Calculated properties

Formula; Space group; Case; Method; Remark; Result
amorphous InGaZnO4 (cooled at 3 K/ps); -; "O atom (bonded to 1 In and 2 Ga; 2.73 Å from the defect) at an O vacancy (charge +2; the missing O was bonded to 2 In and 1 Zn; nearest metals In at 2.2 Å, Zn at 2.5 Å, Ga at 2.9 Å, In at 3.4 Å and Zn at 3.5 Å)"; LAK on r2SCAN geometries; "such values missed their lab check; a learned potential made the glass"; C_Q (e²qQ/h) of ¹⁷O 5.24 MHz
NH2 adsorption on fluorinated β-Ga2O3(010) (2.9 F_t and 8.7 F_br per nm²); -; molecular adsorption, coverage 0.73 nm⁻²; HSE06-D3//r2SCAN+rVV10; "not checked against measurements; the surface is metastable, as it has a lower form"; electronic adsorption energy ΔE_ads, exothermic negative -1.73 eV
inward migration of atomic nitrogen at the (111) surface of iridium; -; N_ads → N_sub for the weakest-bound of 6 adatoms per cell (10.3 atoms nm⁻²), minimum-energy sites, subsurface site taken within the first 2.15 Å, coadsorbates staying on the surface; r2SCAN+rVV10 + harmonic transition-state theory on rescaled rev-vdW-DF2 geometries and vibrations; "not checked against measurements; metastable, as a structure with two adatoms bonded lies lower"; "log₁₀(k/s⁻¹) at 200 °C -16.9; log₁₀(k/s⁻¹) at 300 °C -11.7; log₁₀(k/s⁻¹) at 400 °C -8.0"
NH3 adsorbed on hydroxylated tetragonal SrTiO3(001), SrO-ended, with 3.3 OH that bridge two Sr and 3.3 lattice OH per nm²; -; coverage 0.83 per nm², intact; HSE06-D3//r2SCAN+rVV10; "not checked against measurements; the real surface's reconstruction is left out; the surface is metastable, as it has a lower form"; electronic adsorption energy ΔE_ads, exothermic negative -0.66 eV
reaction chain-C6* → CCCCC* + C* on Co/Si-terminated CoSi(100); -; chain-C6: a chain of bare carbon atoms; harmonic transition-state theory on rev-vdW-DF2; "this method missed its lab check on barriers; the surface itself rearranges; the barrier may be far too high, as the path may not begin at the reactant's lowest pose"; log10(k_rev/s⁻¹) at 300 °C, per site at unit coverages 8.0
clean Ru(0001); -; reaction Ru(acac)2(CO)2 → Ru(acac)2(CO)* + CO* (Ru(acac)2(CO)2 = bis(acetylacetonato)dicarbonylruthenium), A = 1.57 nm² per cell; RPBE//r2SCAN+rVV10; "r2SCAN+rVV10 missed its lab check on barriers; the adsorbed molecule has a nearly broken bond"; activation barrier from the adsorbed state 0.42 eV
(0001)-oriented LaF3 surface; -; reaction La(CH3)* + F* + CH4(g) → La(CH3)2* + HF(g) at a top La atom (originally bonded to 9 F), surface area of 1.33 nm² per cell; RPBE//r2SCAN+rVV10; not checked against measurements; reaction energy ΔE for taking up the ligand 3.14 eV
free-standing (100) film of 4 cation layers cut from body-centred tetragonal (P42/mnm) AlN; -; indexing cell: 5.3 × 5.3 × 3.1 Å, adsorbates: none; HSE06 on r2SCAN+rVV10 geometries; "this method missed its lab check; the k-mesh can miss a band edge"; ionization energy from the bulk VBM averaged over both surfaces 6.62 eV
ZnTe; F-43m; silver on a zinc site at a coherent twin boundary (CTB) on (111), rotational twin, defect charge q = -1; HSE06 on r2SCAN geometries; not checked against measurements; dopant segregation energy at the site closest to the fault plane, taken from the side of the polar fault with the lower dopant energy, negative values meaning segregation is favored -0.001 eV
gaseous Cd2Cl4 in the saturated vapor over solid CdCl2; -; layered structure, space group R-3m, 1 formula unit per primitive cell; r2SCAN+rVV10//rev-vdW-DF2; "the same calculation in rev-vdW-DF2 missed its lab check on differences between like compounds; melting and decomposition are ignored"; mole fraction at the temperature giving a vapor pressure of 1 Torr 0.0043
bare TiN (100) substrate; -; "C atom (in C8H10O2Ru; bonded to 2 H, C and Ru; one of 2 alike) of the adsorbed product of the step Ru(dmbd)(CO)3 → Ru(dmbd)(CO)2* + CO* (dmbd = 2,3-dimethylbutadiene), surface concentration Γ = 0.86 nm⁻²"; r2SCAN+rVV10; the product may have lower forms; "r(C-H) 1.08 Å; length of the C–C bond 1.42 Å; r(C-Ru) 2.28 Å; height h above the top non-H atom of the adsorbate-free slab 5.0 Å"
β-Si3N4(0001) with 6.0 NH2 and 6.0 NH per nm²; -; band of the less bonded N-H stretch of hydrogen-bonded NH2 bonded to Si (one mode per cell) at the reacting site after the step N-H* + Hf(NMe2)4 → N-Hf(NMe2)3* + HNMe2, 1.5 nm² cell; rev-vdW-DF2; the product may have lower forms; mean bond length ⟨r⟩ of the stretching bonds 1.019 Å
gas-phase reaction Zr(vinyl)Cl3 → ZrHCl3 + C2H2; -; -; PBE0-D3(BJ); not checked against measurements; "reaction enthalpy at 298 K 216.9 kJ mol⁻¹; reaction entropy at a temperature of 298 K and a pressure of 1 bar 135 J/(mol K)"
Al3Ta thermal ALD with alternating TaF5 and AlH(CH3)2 pulses, TaF5 first, on Al-terminated Al3Ta(110); -; doses: 10 Pa for 2 s then 100 Pa for 10 s, with 5 s purges; a mean-field microkinetic model on optB88-vdW//rev-vdW-DF2 (worse than guessing on published processes); this model missed its lab check; "ALD window lower temperature limit, 50–400 °C scan 225 °C; upper edge of the ALD window within the scanned range of 50 to 400 °C 225 °C"
CoAl; Pm-3m; Cl trapped at a vacancy of Co, Cl next to 8 Al and 5 Co, including the vacancy's formation, Cl taken from Cl2 gas, removed Co referred to the pure element; r²SCAN; "not checked against measurements; run without spin, though r2SCAN would give the crystal moments"; "solution energy without ZPE correction 4.82 eV; zero-point-corrected energy of solution ΔE_sol 4.84 eV"
MoO2(acac)2 adsorbed on Mo(110) precovered with 4.6 H per nm²; -; 1.75 nm² cell, acac: acetylacetonate; rev-vdW-DF2; an adsorbed state may be short-lived; max. C-O bond length (adsorbate) 1.44 Å
alpha-quartz SiO2; P3221; F on O's site next to Sn on Si's site, charge +1, atom: Sn with 4 O at 1.88 to 2.24 Å, part of the defect; HSE06 ΔSCF on r2SCAN geometries; such values missed their lab check, which had only other elements; ΔE_B(Sn 3d) relative to Sn_Si (q = 0) 1.70 eV
titanium-doped Hf0.5Zr0.5O2 in the polar Pca2_1 phase, Ti on 6.25% of cation sites; -; (001) film, biaxial strain ε = -3%, one quasi-random cation arrangement in a Hf15Zr15Ti2O64 cell; r2SCAN+rVV10; not checked against measurements; "a-axis lattice parameter 5.086 Å; b-axis length 4.868 Å; c-axis lattice parameter 5.151 Å"
Co(0001) slab with an adatom; -; reaction Co* + H(Me2amd)(g) → Co(Me2amd)(g) + 0.5 H2(g) (Me2amd = N,N'-dimethylacetamidinate) at the added Co atom (originally bonded to 3 Co), surface area of 1.31 nm² per cell; RPBE//r2SCAN+rVV10; not checked against measurements; overall reaction energy per removed atom 2.57 eV
Ru substituting for Al at the asymmetric 52.2° grain boundary (3 -4 0)/(2 -11 10) (Σ75) in CsCl-type RuAl; -; lowest arrangement found, 3.0 antisite atoms per nm²; LAK + Landauer transport; "the same calculation in r2SCAN missed its lab check on pure metals' clean boundaries; without spin, though a magnetic state lies lower"; "area-specific resistance 1.69 fΩ m²; average reflection probability R for electrons incident from the (3 -4 0) grain 69.5 %; average reflection probability R for electrons incident from the (2 -11 10) grain 69.7 %; Landauer conductance per unit area 0.4123 ×10¹⁵ S/m²"
gaseous Co(OMe); -; name: methoxocobalt; PBE0-D3(BJ)//ωB97X-D3(BJ); "not checked against measurements; a ground state's spin is unsure"; "adiabatic ionization energy 7.55 eV; vertical electron affinity 1.11 eV; adiabatic electron affinity (EA_a) 1.21 eV"
dissociative electron attachment to gas-phase SiH2(NH2)2 forming NH2⁻ and SiH2(NH2); -; -; PBE0-D3(BJ)//ωB97X-D3(BJ); not checked against measurements; reaction threshold energy from thermochemistry at 0 K 3.82 eV
clean W(110); -; "Zr atom (in C8H23N4Zr; bonded to H and 4 N, and to 2 W of the surface) of reacted Zr(NMe2)4 (split into C8H23N4Zr (on W) and H (on W)), surface concentration Γ = 0.88 nm⁻²"; r2SCAN ΔSCF on r2SCAN+rVV10 geometries; "not checked against measurements; other products may be lower; less sure for a transition metal in a compound"; "core-level Zr 3d5/2 binding-energy shift (relative to Zr bonded to 4 N in gaseous Zr(NMe2)4, after adding the adsorbate-free surface's work function) -0.24 eV; initial-state part of the Zr 3d5/2 shift (relative to Zr bonded to 4 N in gaseous Zr(NMe2)4, after adding the adsorbate-free surface's work function) 2.55 eV; final-state (screening) part of the Zr 3d5/2 shift (relative to Zr bonded to 4 N in gaseous Zr(NMe2)4, after adding the adsorbate-free surface's work function) -2.79 eV"
amorphous mixed oxide of indium, gallium and zinc in the atomic proportions 2:1:1; -; "O atom (bonded to 2 In and 2 Zn; 2.43 Å from the defect) at interstitial H (charge -1; as H on metal; nearest metals Zn at 1.7 Å, In at 2.0 Å, Ga at 2.7 Å, In at 3.2 Å and In at 3.3 Å)"; LAK on r2SCAN geometries; "such values missed their lab check; a learned potential made the glass; usually not the lowest form at this charge"; C_Q (e²qQ/h) of ¹⁷O -2.97 MHz
the 180° domain wall on (100) in tetragonal BaTiO3; -; at -3% biaxial strain across the polar axis; r2SCAN+rVV10; this method missed its lab check; domain wall thickness 2ξ from a hyperbolic tangent fit 2.2 Å
an isolated pair of neutral H and Te atoms; -; lowest electronic state found, relative to the separate atoms; scalar-relativistic Hartree-Fock; not checked against measurements; "pair potential V(r) at r = 0.6 Å 74.73 eV; pair potential V(r) at r = 0.7 Å 46.38 eV; pair potential V(r) at r = 0.8 Å 28.75 eV; pair potential V(r) at r = 0.9 Å 17.31 eV; pair potential V(r) at r = 1 Å 9.834 eV; pair potential V(r) at r = 1.1 Å 5.002 eV"
Y-doped m-HfO2 (space group P21/c), 6.25 cat.% Y, with 1.56% compensating and 1.56% uncompensated vacancies on the O sites; -; fully relaxed, single Hf30Y2O62 SQS; r2SCAN+rVV10; not checked against measurements; "min(a_pc, b_pc, c_pc) 5.107 Å; second-longest pseudocubic lattice parameter 5.196 Å; longest edge of the pseudocubic cell 5.270 Å"
gas-phase reaction As(OiPr)3 + NH3 → As(NH2)(OiPr)2 + iPrOH; -; -; PBE0-D3(BJ); not checked against measurements; "reaction enthalpy at 298 K 28.3 kJ mol⁻¹; reaction entropy at a temperature of 298 K and a pressure of 1 bar 37 J/(mol K)"
encounter complex of AlF3 and CH3CH(CH3)OH in the gas-phase protolysis yielding Al(CH3CH(CH3)O)F2 and HF; -; spin-zero state; ωB97X-D3(BJ); -; "r(Al–F) of the scissile bond 1.67 Å; MBO of the Al–F bond that breaks in the reaction 1.06; r(H–O) of the scissile bond 0.97 Å; MBO of the H–O bond that breaks in the reaction 0.93; Al-O bond distance (bond that forms during the reaction) 1.90 Å; Mayer bond order for the aluminum–oxygen bond established in the course of the reaction 0.57"
H2 adsorbed on bare Ti(0001); -; coverage 0.84 per nm², intact; RPBE; "the same calculation in r2SCAN+rVV10 missed its lab check; the slab's magnetism is unchecked; at best metastable, as a reacted form is lower in r2SCAN+rVV10"; electronic adsorption energy ΔE_ads, exothermic negative -0.04 eV
near-interfacial oxygen vacancy in the Al2O3/GaN(0001) system; -; a-Al2O3/GaN(0001) Ga-face, interface 1, 4.8 Å into the a-Al2O3, site bonded to 3 Al, E_F = E_VBM(GaN), O2 molecule reference; HISS; "one site in one model; not checked against measurements"; formation energy, charge state 0 6.68 eV
a Ge dangling bond (backed by three Ge) with added H near the interface of HfO2 on Ge(001); -; 0.4 Å into the Ge from interface 1, the upper (001) face of Ge against HfO2; HSE06; one site in one model; net spin magnetic moment in charge state 0 0.00 μ_B